Simulation summary

compound & space group & system & method & remark & result \\
\hline
Ti₃AlB₂ & P6₃/mmc, No. 194 & constrained to the Ti₃AlC₂ lattice & PBE+SOC & - & density of electronic states g(E) within roughly 0.4 eV on either side of the Fermi level 0.650 states/eV per atom \\
TaIr₃O₈ & Cmmm, No. 65 & [001] axis strained uniaxially by -1.5% & DFT (PBE) & doubtful: the average over energy may be far from the value at the Fermi level itself, and can even change the other way & density of electronic states g(E) within roughly 0.4 eV on either side of the Fermi level 0.348 states/eV per atom \\
Mo₆PbS₈ Chevrel phase & - & - & GFN1-xTB (tight binding) & doubtful: the average over energy may be far from the value at the Fermi level itself, and can even change the other way & density of electronic states g(E) within roughly 0.4 eV on either side of the Fermi level 0.624 states/eV per atom \\
Ge₃Bi₂Se₃Te₃ & C2/m, No. 12 & - & optB88-vdW & - & density of electronic states g(E) within roughly 0.4 eV on either side of the Fermi level 0.226 states/eV per atom \\
CoNi₄Si₁₀ & Immm, No. 71 & [001] axis strained uniaxially by +2% & DFT (PBE) & - & density of electronic states g(E) within roughly 0.4 eV on either side of the Fermi level 0.240 states/eV per atom; strain energy 2.395 meV/atom; σ (uniaxial, tension positive) 3.121 GPa \\
TaNb3C4 & Pmm2 & on the lattice of TaNb3N4 & r2SCAN meta-GGA & - & density of electronic states g(E) within roughly 0.4 eV on either side of the Fermi level 0.241 states/eV per atom \\
TaRu₆N₇ & R3̄, No. 148 & - & r2SCAN meta-GGA & doubtful: the average over energy may be far from the value at the Fermi level itself, and can even change the other way & density of electronic states g(E) within roughly 0.4 eV on either side of the Fermi level 0.460 states/eV per atom \\
SrInGe & Pnma, No. 62 & [100] axis strained uniaxially by +2% & revPBE & - & density of electronic states g(E) within roughly 0.4 eV on either side of the Fermi level 0.346 states/eV per atom \\
CrTiVN3 & P-3m1 & - & WC & - & density of electronic states g(E) within roughly 0.4 eV on either side of the Fermi level 0.586 states/eV per atom; spin polarisation near the Fermi level -3.04 %; maximum local spin moment 2.248 μ_B \\
Pb₃ZrNb₂O₉ & P4/mmm, No. 123 & +2% biaxial strain in (001), no Poisson relaxation & r2SCAN meta-GGA & - & density of electronic states g(E) within roughly 0.4 eV on either side of the Fermi level 0.310 states/eV per atom; mean in-plane normal stress in the tension-positive convention 7.951 GPa \\
HfZrN₂ & C2/m, No. 12 & constrained to the HfTiN₂ lattice & DFT (PBE) & - & density of electronic states g(E) within roughly 0.4 eV on either side of the Fermi level 0.276 states/eV per atom \\
Ag₂CuAl & Cm, No. 8 & Cm chemical order, 50% hetero-pairs & DFT (PBEsol) & - & density of electronic states g(E) within roughly 0.4 eV on either side of the Fermi level 0.258 states/eV per atom \\
MnFePtNi₉ & Amm2, No. 38 & - & r2SCAN meta-GGA & - & density of electronic states g(E) within roughly 0.4 eV on either side of the Fermi level 0.833 states/eV per atom; spin polarisation near the Fermi level -59.76 %; maximum local spin moment 3.621 μ_B \\
Ti₈C₅ & R3̄m, No. 166 & under 12 GPa & DFT (PBE) & - & density of electronic states g(E) within roughly 0.4 eV on either side of the Fermi level 0.483 states/eV per atom \\
TaNb₂WC₂ & P3m1, No. 156 & P3m1 chemical order, 10% hetero-pairs & DFT (PBE) & - & density of electronic states g(E) within roughly 0.4 eV on either side of the Fermi level 0.429 states/eV per atom; ΔE relative to the P3m1 ordered structure (40% unlike pairs) 19.85 meV/atom \\
Ta₂Al₃C₄ & P6₃/mmc, No. 194 & +2% axial strain along [11̄00] at fixed cross-section & r2SCAN meta-GGA & - & density of electronic states g(E) within roughly 0.4 eV on either side of the Fermi level 0.133 states/eV per atom; strain energy 6.080 meV/atom; σ (uniaxial, tension positive) 8.458 GPa \\